First-principles data

crystal, space group, system, theory, remark, substitutional energy [eV]
Sc9ZrAl2, "P4/mmm, tetragonal", "germanium substituting for aluminum, 1 in every 4 substituted", PET-OMat-S (machine-learned potential), -, -0.64
W2MoAl, "P4_2/mmc, tetragonal", "cadmium substituting for aluminum, 1 in every 8 substituted", DFT (r2SCAN), -, 2.47
Ag2CdSiS4, "Pmn2_1, orthorhombic", "lead substituting for silver, 1 in every 8 substituted", SCAN+rVV10, doubtful: it includes the strain energy of another functional's geometry, 1.28
ordered W0.5Mo0.5STe, "P2_1/m, monoclinic", "bismuth substituting for molybdenum, 1 in every 4 substituted", vdW-DF3-opt2, doubtful: it includes the strain energy of another functional's geometry, 3.40
TiNbGe, "P4/nmm, tetragonal", "scandium substituting for titanium, 1 in every 8 substituted", DFT (r2SCAN), -, 0.70
InBi, P63mc, "Sn substituting for Bi, 1 in 18", vdW-DF-cx, doubtful: it includes the strain energy of another functional's geometry, 0.16
SrYZn2Ga2, C2/m, "Ta substituting for Sr, 1 in 4", BLYP, doubtful: it includes the strain energy of another functional's geometry, 3.44
YAlGeO5, "Pbam, orthorhombic", "zinc substituting for aluminum, 1 in every 4 substituted", MACE-MPA-0 (machine-learned potential), -, 5.39
Ti2InN MAX phase, -, "cobalt substituting for titanium, 1 in every 16 substituted", PET-OMat-S (machine-learned potential), -, 2.44
ordered InP0.25As0.5Sb0.25, "P-4m2, tetragonal", "carbon substituting for phosphorus, 1 in every 4 substituted", PBEsol+D3(BJ), doubtful: it includes the strain energy of another functional's geometry, 3.06
La4As2SbBi, "P2/m, monoclinic", "strontium substituting for lanthanum (next to 3 As, 2 Bi and 1 Sb), 1 in every 16 substituted", DFT (PBEsol), -, 0.97
akimotoite (MgSiO3), -, "antimony substituting for silicon, 1 in every 8 substituted", WC, doubtful: it includes the strain energy of another functional's geometry, 7.03
beta-Ga2Se3, "Cc, monoclinic", "cadmium substituting for gallium (site 2 of 2), 1 in every 20 substituted", PBEsol+D3, doubtful: it includes the strain energy of another functional's geometry, 0.87
MgTi4InC2, P-6m2, "Au substituting for Mg, 1 in 4", AM05, doubtful: it includes the strain energy of another functional's geometry, -0.98
ordered In0.5Al0.5As0.5Sb0.5, "Pm, monoclinic", "phosphorus substituting for antimony (next to 1 Al and 3 In), 1 in every 6 substituted", r2SCAN+D3(BJ)-ATM, -, -0.63
AlB2, "P6/mmm, hexagonal", "hafnium substituting for aluminum, 1 in every 18 substituted", AM05, doubtful: it includes the strain energy of another functional's geometry, -1.86
α-V2O5, "Pmmn, orthorhombic", "tellurium substituting for vanadium, 1 in every 8 substituted", DFT (PBEsol), -, 6.08
ordered In0.8Ga0.2N, "R3m, rhombohedral", "oxygen substituting for nitrogen (site 5 of 5), 1 in every 15 substituted", optPBE-vdW, doubtful: it includes the strain energy of another functional's geometry, -2.53
Pt5GaP, "P4/mmm, tetragonal", "cadmium substituting for gallium, 1 in every 4 substituted", PET-OMat-S (machine-learned potential), -, 0.68
2H-ScCuO2, "P6_3/mmc, hexagonal", "tungsten substituting for scandium, 1 in every 8 substituted", DFT (PBEsol), -, 6.80
Ta4NbV3C8, "Pmm2, orthorhombic", "germanium substituting for carbon (site 4 of 6), 1 in every 16 substituted", DFT (r2SCAN), -, 4.25
NaGaSi, "P-3m1, trigonal", "calcium substituting for sodium, 1 in every 18 substituted", PET-MAD-S 1.6 (machine-learned potential), -, -1.24
double perovskite Sr2AlNbO6, -, "ruthenium substituting for aluminum, 1 in every 4 substituted", vdW-DF-cx, doubtful: it includes the strain energy of another functional's geometry, 6.16
MgLa2Ga2, "P4/mbm, tetragonal", "zinc substituting for gallium, 1 in every 12 substituted", DFT (LDA), doubtful: the cell isn't fully relaxed, 0.67
C40 CrSi2, -, "vanadium substituting for chromium, 1 in every 9 substituted", SevenNet-0 (machine-learned potential), -, -0.24
KHBrI, "Pm, monoclinic", "chlorine substituting for iodine, 1 in every 8 substituted", PET-OMat-S (machine-learned potential), -, -0.96
Ca2Pd3Si, "R-3m, rhombohedral", "germanium substituting for silicon, 1 in every 4 substituted", PET-MAD-S 1.6 (machine-learned potential), -, 0.15
MgCo6AsP3, "P-6m2, hexagonal", "iridium substituting for cobalt (4-fold site), 1 in every 18 substituted", hybrid DFT (HSE06), doubtful: the cell isn't fully relaxed, -0.37
LaFeSn3, "I4mm, tetragonal", "nickel substituting for iron, 1 in every 5 substituted", OFR2, doubtful: it includes the strain energy of another functional's geometry, -0.95
HNiOF, "R3m, rhombohedral", "palladium substituting for nickel, 1 in every 7 substituted", DFT (r2SCAN), "doubtful: the run may have ended in a false, metastable or unconverged electronic or spin state", 2.56
eta2-AlCu, -, "mercury substituting for aluminum (next to 5 Al and 6 Cu), 1 in every 15 substituted", hybrid DFT (HSE06), -, 0.66
CoPd3Si4, "Pm, monoclinic", "arsenic substituting for silicon (site 4 of 4), 1 in every 16 substituted", DFT (r2SCAN), -, 0.62